Simulation summary

We ran TPSSh on monoclinic As2Te2S (C2/m, #12) (remark: doubtful: it includes the strain energy of another functional's geometry) and found that its E_mix (ref. As2Te3 and As2S3, both C2/m) is 49.34 meV atom⁻¹.